Computed values

formula  symmetry  system  theory  remark  result
monoclinic ZrO2  P21/c  H on O's site, threefold O site, charge -1, no free-carrier scattering, 1e20 defects/cm³, averaged over directions  r2SCAN + T-matrix and Boltzmann transport  this method missed its lab check on dopants that give free carriers; the defect's scattering is probably a little low; the change in the bonds probably reaches beyond the atoms calculated; the host's anharmonic force constants fit less well than usual; sensitive to a small gap between the defect's levels  lattice thermal conductivity κL at 300 K including only the force-constant perturbation of the defect 9.01 W/(m·K)
c-BN  -  H_N, charge state 0, optimized geometry with off-center H, 1E20 defects/cc  HSE06 (partly with r2SCAN force constants) + T-matrix and Boltzmann transport  the same calculation in r2SCAN missed its lab check; from a small supercell, whose images affect the defect strongly; rough, as a distortion around the defect is nearly unstable  κL (300 K, boundary MFP 20 nm) 52.1 W/(m·K); κL (300 K, boundary MFP 100 nm) 112 W/(m·K); κL (300 K, boundary MFP 1000 nm) 185 W/(m·K)
AlSb  F4̄3m, no. 216  Hf_Al, charge state +1, free-carrier scattering neglected  PBEsol (partly with r2SCAN force constants) + T-matrix and Boltzmann transport  the same calculation in r2SCAN missed its lab check on dopants that give free carriers; the defect's scattering is probably a little low  phonon thermal conductivity at 300 K and a defect density of 1 × 10¹⁷ cm⁻³ 40.4 W/(m·K); κ_lat(300 K) at a defect concentration of 1×10¹⁸ cm⁻³ 38.1 W/(m·K); 300 K lattice thermal conductivity at a defect density of 1E19 cm-3 29.3 W/(m·K); phonon thermal conductivity at 300 K and a defect density of 1 × 10²⁰ cm⁻³ 15.1 W/(m·K); lattice thermal conductivity (LTC) with 1 × 10^21 defects/cm^3 at T = 300 K 5.27 W/(m·K)
wurtzite GaN  P6₃mc, no. 186  Re_Ga, q = +2, S = 2/2, without phonon–carrier scattering, n_def = 1×10²⁰ cm⁻³  r2SCAN + T-matrix and Boltzmann transport  this method missed its lab check on dopants that give free carriers; the defect's scattering is probably a little low; leaves out scattering by the defect's spin or reorientation  κ_lat perpendicular to c at 300 K 91.3 W/(m·K); lattice contribution to the thermal conductivity in the c direction at 300 K 86.6 W/(m·K)
bixbyite In₂O₃  Ia3̄, no. 206  Pt_In, S₆-symmetric In site, q = +2, 1 unpaired electron(s), no free-carrier scattering, 1×10²⁰ cm⁻³  r2SCAN + T-matrix and Boltzmann transport  this method missed its lab check on dopants that give free carriers; the defect's scattering is probably a little low; leaves out scattering by the defect's spin or reorientation; sensitive to a small gap between the defect's levels  κL (300 K, boundary MFP 20 nm) 3.54 W/(m·K); κL (300 K, boundary MFP 100 nm) 5.86 W/(m·K); κL (300 K, boundary MFP 1000 nm) 9.83 W/(m·K)
zinc blende GaSb  -  Cu_Ga, charge state -2, free-carrier scattering neglected  PBEsol (partly with r2SCAN force constants) + T-matrix and Boltzmann transport  the same calculation in r2SCAN missed its lab check on dopants that give free carriers; the defect's scattering is probably a little low; the host's gap nearly or wholly closes in this functional  phonon thermal conductivity at 300 K and a defect density of 1 × 10¹⁷ cm⁻³ 29.9 W/(m·K); κ_lat(300 K) at a defect concentration of 1×10¹⁸ cm⁻³ 29.9 W/(m·K); 300 K lattice thermal conductivity at a defect density of 1E19 cm-3 29.2 W/(m·K); phonon thermal conductivity at 300 K and a defect density of 1 × 10²⁰ cm⁻³ 24.4 W/(m·K); lattice thermal conductivity (LTC) with 1 × 10^21 defects/cm^3 at T = 300 K 13.3 W/(m·K)
ZnTe  F4̄3m, no. 216  C_Te, 1×10²⁰ cm⁻³ of defects in the -2 charge state, neglecting phonon-carrier scattering  HSE06 (partly with r2SCAN force constants) + T-matrix and Boltzmann transport  the same calculation in r2SCAN missed its lab check on dopants that give free carriers  lattice thermal conductivity κL at 300 K in the mass-only approximation for defect scattering 14.5 W/(m·K)
tetragonal rutile SnO₂  -  S_O, neutral charge state, defect density 1×10²⁰ cm⁻³  r2SCAN + T-matrix and Boltzmann transport  this method missed its lab check  κ_lat perpendicular to c at 300 K 31.1 W/(m·K); lattice contribution to the thermal conductivity in the c direction at 300 K 46.1 W/(m·K)
β-Ga2O3  C2/m  C on O's site, threefold (two tetrahedral Ga neighbors) O site, charge -1, 1 unpaired electron, no free-carrier scattering, 1e20 defects/cm³, axes b < c < a  r2SCAN + T-matrix and Boltzmann transport  this method missed its lab check on dopants that give free carriers; the defect's scattering is probably a little low; leaves out scattering by the defect's spin or reorientation  lattice thermal conductivity along the a axis at 300 K 13.7 W/(m·K); phonon thermal conductivity in the b direction at 300 K 21.8 W/(m·K); lattice contribution to the thermal conductivity normal to both the a and b axes at 300 K 17.6 W/(m·K)
w-InN  -  Ti_In, charge state +1, free-carrier scattering neglected, defect concentration 1 × 10²⁰ cm⁻³, directionally averaged  r2SCAN + T-matrix and Boltzmann transport  this method missed its lab check on dopants that give free carriers; the defect's scattering is probably a little low  lattice thermal conductivity κL at 300 K including only the force-constant perturbation of the defect 81.6 W/(m·K)
GaInZnO₄  R3m, no. 160  Pb_In, ordered model, q = +1, n_def = 1×10²⁰ cm⁻³, without phonon-carrier scattering  r2SCAN + T-matrix and Boltzmann transport  this method missed its lab check on dopants that give free carriers; the defect's scattering is probably a little low; the real, disordered material conducts heat much less well  κ_lat perpendicular to c at 300 K 23.8 W/(m·K); lattice contribution to the thermal conductivity in the c direction at 300 K 15.6 W/(m·K)
diamond (C)  -  Ba_C, charge state -2, free-carrier scattering neglected  HSE06 (partly with r2SCAN force constants) + T-matrix and Boltzmann transport  the same calculation in r2SCAN missed its lab check on dopants that give free carriers; from a small supercell, whose images affect the defect strongly  phonon thermal conductivity at 300 K and a defect density of 1 × 10¹⁷ cm⁻³ 2570 W/(m·K); κ_lat(300 K) at a defect concentration of 1×10¹⁸ cm⁻³ 2370 W/(m·K); 300 K lattice thermal conductivity at a defect density of 1E19 cm-3 1490 W/(m·K); phonon thermal conductivity at 300 K and a defect density of 1 × 10²⁰ cm⁻³ 422 W/(m·K)
diamond cubic Si  -  Coᵢ, q = +1, S = 2/2, without phonon–carrier scattering, n_def = 1×10²⁰ cm⁻³  r2SCAN + T-matrix and Boltzmann transport  this method missed its lab check on dopants that give free carriers; leaves out scattering by the defect's spin or reorientation  κL (300 K, boundary MFP 20 nm) 14.1 W/(m·K); κL (300 K, boundary MFP 100 nm) 28.2 W/(m·K); κL (300 K, boundary MFP 1000 nm) 46.4 W/(m·K)
wurtzite AlN  P6₃mc, no. 186  Ti_Al, charge state q = 0, spin S = 1/2, defect density 1×10²⁰ cm⁻³  HSE06 (partly with r2SCAN force constants) + T-matrix and Boltzmann transport  the same calculation in r2SCAN missed its lab check; leaves out scattering by the defect's spin or reorientation  κ_lat perpendicular to c at 300 K 162 W/(m·K)
zinc blende GaAs  -  Au_Ga, charge state 0, 2 unpaired spins  r2SCAN + T-matrix and Boltzmann transport  this method missed its lab check; leaves out scattering by the defect's spin or reorientation; rough, as its electronic state depends on the k-points; sensitive to a small gap between the defect's levels  phonon thermal conductivity at 300 K and a defect density of 1 × 10¹⁷ cm⁻³ 42.2 W/(m·K); κ_lat(300 K) at a defect concentration of 1×10¹⁸ cm⁻³ 39.7 W/(m·K); 300 K lattice thermal conductivity at a defect density of 1E19 cm-3 31.3 W/(m·K); phonon thermal conductivity at 300 K and a defect density of 1 × 10²⁰ cm⁻³ 16.8 W/(m·K); lattice thermal conductivity (LTC) with 1 × 10^21 defects/cm^3 at T = 300 K 5.47 W/(m·K)
wurtzite ZnO  P6₃mc, no. 186  Sb_Zn, q = +2, spin 1/2, defects at 1×10²⁶ m⁻³, phonon-electron scattering omitted, mean over crystal directions  r2SCAN + T-matrix and Boltzmann transport  this method missed its lab check on dopants that give free carriers; the defect's scattering is probably a little low; leaves out scattering by the defect's spin or reorientation  κL (300 K, boundary MFP 20 nm) 8.13 W/(m·K); κL (300 K, boundary MFP 100 nm) 12.6 W/(m·K); κL (300 K, boundary MFP 1000 nm) 15.9 W/(m·K)
cubic ZnSe  -  Sn_Se, charge state 0, 2 unpaired spins  r2SCAN + T-matrix and Boltzmann transport  this method missed its lab check; leaves out scattering by the defect's spin or reorientation; rough, as its electronic state depends on the k-points; rough, as a distortion around the defect is nearly unstable  phonon thermal conductivity at 300 K and a defect density of 1 × 10¹⁷ cm⁻³ 18.1 W/(m·K); κ_lat(300 K) at a defect concentration of 1×10¹⁸ cm⁻³ 17.3 W/(m·K); 300 K lattice thermal conductivity at a defect density of 1E19 cm-3 14.3 W/(m·K); phonon thermal conductivity at 300 K and a defect density of 1 × 10²⁰ cm⁻³ 7.96 W/(m·K); lattice thermal conductivity (LTC) with 1 × 10^21 defects/cm^3 at T = 300 K 2.43 W/(m·K)
monoclinic HfO2  P21/c  As on Hf's site, charge +1, no free-carrier scattering, 1e20 defects/cm³, axes a < b < c  r2SCAN + T-matrix and Boltzmann transport  this method missed its lab check on dopants that give free carriers; the defect's scattering is probably a little low; the host's anharmonic force constants fit less well than usual  lattice thermal conductivity along the a axis at 300 K 11.3 W/(m·K); phonon thermal conductivity in the b direction at 300 K 12.2 W/(m·K); lattice contribution to the thermal conductivity normal to both the a and b axes at 300 K 9.65 W/(m·K)
argutite (GeO₂)  -  C_O, q = -1, spin 1/2, defects at 1×10²⁶ m⁻³, phonon-electron scattering omitted, mean over crystal directions  HSE06 (partly with r2SCAN force constants) + T-matrix and Boltzmann transport  the same calculation in r2SCAN missed its lab check on dopants that give free carriers; the defect's scattering is probably a little low; leaves out scattering by the defect's spin or reorientation  lattice thermal conductivity κL at 300 K including only the force-constant perturbation of the defect 48.2 W/(m·K)
α-Ge  -  Ta_Ge, charge state +1, Ta relaxed off-center, resembling an interstitial–vacancy pair, free-carrier scattering neglected  PBEsol (partly with r2SCAN force constants) + T-matrix and Boltzmann transport  the same calculation in r2SCAN missed its lab check on dopants that give free carriers; from a small supercell, whose images affect the defect strongly; the host's gap nearly or wholly closes in this functional; the force constants are rough; sensitive to a small gap between the defect's levels  phonon thermal conductivity at 300 K and a defect density of 1 × 10¹⁷ cm⁻³ 49.7 W/(m·K); κ_lat(300 K) at a defect concentration of 1×10¹⁸ cm⁻³ 48.0 W/(m·K); 300 K lattice thermal conductivity at a defect density of 1E19 cm-3 38.7 W/(m·K); phonon thermal conductivity at 300 K and a defect density of 1 × 10²⁰ cm⁻³ 19.3 W/(m·K)
zinc blende InAs  F4̄3m, no. 216  La_In, neutral charge state, defect density 1×10²⁰ cm⁻³  r2SCAN + T-matrix and Boltzmann transport  this method missed its lab check; the host's gap nearly or wholly closes in this functional  κL (300 K, boundary MFP 20 nm) 2.56 W/(m·K); κL (300 K, boundary MFP 100 nm) 4.52 W/(m·K); κL (300 K, boundary MFP 1000 nm) 6.89 W/(m·K)
corundum (Al₂O₃)  -  H_O, q = -2, spin 1/2, relaxed to a structure like H_i + adjacent vacancy, phonon-electron scattering omitted, mean over directions  HSE06 (partly with r2SCAN force constants) + T-matrix and Boltzmann transport  the same calculation in r2SCAN missed its lab check on dopants that give free carriers; the defect's scattering is probably a little low; leaves out scattering by the defect's spin or reorientation  phonon thermal conductivity at 300 K and a defect density of 1 × 10¹⁷ cm⁻³ 37.3 W/(m·K); κ_lat(300 K) at a defect concentration of 1×10¹⁸ cm⁻³ 37.1 W/(m·K); 300 K lattice thermal conductivity at a defect density of 1E19 cm-3 34.9 W/(m·K); phonon thermal conductivity at 300 K and a defect density of 1 × 10²⁰ cm⁻³ 24.5 W/(m·K); lattice thermal conductivity (LTC) with 1 × 10^21 defects/cm^3 at T = 300 K 10.3 W/(m·K)
β-Si₃N₄  -  Se_N, N 2c site on the threefold axis, -1 charge state, free-carrier scattering neglected, directionally averaged  r2SCAN + T-matrix and Boltzmann transport  this method missed its lab check on dopants that give free carriers; the defect's scattering is probably a little low; may not be converged in the phonon mesh; rough, as it's largely extrapolated to long waves; this method makes the pure crystal's conductivity far too high  lattice thermal conductivity (LTC) with 1 × 10^21 defects/cm^3 at T = 300 K 27.2 W/(m·K)
B1 MgO  -  Asᵢ, 1×10²⁰ cm⁻³ of defects in the -1 charge state, neglecting phonon-carrier scattering  HSE06 (partly with r2SCAN force constants) + T-matrix and Boltzmann transport  the same calculation in r2SCAN missed its lab check on dopants that give free carriers; the defect's scattering is probably a little low  lattice thermal conductivity at 300 K with defect scattering from force-constant changes only (defect mass neglected) 29.1 W/(m·K)